Q: What does r²SCAN+rVV10 give for BaAg2GeSe2S2 [C2] (remark: without LO-TO splitting)?
A: The ω_max(Γ) is 381 cm-1.

Task: estimate the r²SCAN+rVV10 result for RbGdS2 [R-3m] (at 300 K).
Answer: wavenumber below which vibrational modes carry 50% of the heat current 56 cm-1 and wavenumber below which vibrational modes carry 90% of the heat current 104 cm-1

Task: estimate the r²SCAN+rVV10 result for monoclinic MgSnAsP [#9] (at 300 K).
Answer: median phonon mean free path for heat conduction 200 nm, median group speed of heat-conducting phonon modes 2.4 km/s and median relaxation time of heat-carrying phonons 80 ps

Task: estimate the HSE06 + spin-orbit coupling result for valence-band holes in wurtzite gallium arsenide [#186].
Answer: (S²σ/τ)_max at room temperature subject to abs(S) ≥ 100 μV/K 3.7 ×10¹⁰ W/(m K² s), (S²σ/τ)_max at T = 600 K subject to abs(S) ≥ 100 μV/K 12 ×10¹⁰ W/(m K² s) and (S²σ/τ)_max at T = 900 K subject to abs(S) ≥ 100 μV/K 29 ×10¹⁰ W/(m K² s)